DFT results

Calculations on a 2D sheet of Cu2ZrS3 (P21/m, #11) (thickness of 2 layers) with MACE-MPA-0+D3(BJ) (machine-learned potential) (remark: doubtful: the cells may differ in a second way, such as a distortion that only some of them made, so their differences needn't come from the stated change) yield a cleavage energy of 0.73 J/m². Calculations on a 2D sheet of MgCd2Cl6 (C2/m, #12) (thickness of 2 layers) with HSE06+D3 yield a cleavage energy of 0.15 J/m². Calculations on a sheet of TiMo4S8Se2 (Cm) (2 layers) with r²SCAN+D3(BJ) yield a cleavage energy of 0.49 J/m². With PET-MAD-S 1.6+D3(BJ) (machine-learned potential), we obtain for a 2D sheet of Sr2CaI6 (C2/m, #12) (1-layer) a cleavage energy of 0.17 J/m². With r²SCAN+rVV10, we obtain for a 2D sheet of SnZrO3 (R-3, #148) (thickness of 3 layers) a cleavage energy of 0.25 J/m². Calculations on a 2D sheet of ZrTeSe4 (P2/m, #10) (thickness of 2 layers) with HSE06+D3 yield a cleavage energy of 0.24 J/m². With SevenNet-l3i5+D3(BJ) (machine-learned potential), we obtain for a sheet of Li2PdBr6 (P-31m) (3 layers) a cleavage energy of 0.23 J/m². With PET-MAD-S 1.6+D3(BJ) (machine-learned potential), we obtain for a 2D sheet of ScSeCl (Pmmn, #59) (thickness of 2 layers) a cleavage energy of 0.26 J/m². With LDA, we obtain for a 2D sheet of 2H-MoSSe (P63mc, #186) (thickness of 2 layers) a cleavage energy of 0.35 J/m². With SCAN+rVV10, we obtain for a sheet of HgPtCl6 (C2/m) (2 layers) a cleavage energy of 0.25 J/m². Calculations on a sheet of Zr2TiS3Se3 (Cm) (1 layer) with PET-OMat-S+D3(BJ) (machine-learned potential) yield a cleavage energy of 0.43 J/m². Calculations on a 2D sheet of SnS (Cmc21, #36) (1-layer) with rVV10 yield a cleavage energy of 0.52 J/m². With HSE06+D3, we obtain for a sheet of Lu2CCl2 (R-3m) (1 layer) a cleavage energy of 0.20 J/m². With rVV10, we obtain for a 2D sheet of Bi2STeI2 (Pm, #6) (thickness of 2 layers) a cleavage energy of 0.32 J/m². Calculations on a 2D sheet of AsSBr (P21/m, #11) (1-layer) with HSE06+D3 yield a cleavage energy of 0.17 J/m². With r²SCAN+D3(BJ), we obtain for a sheet of GeP (R3m) (2 layers) a cleavage energy of 0.32 J/m².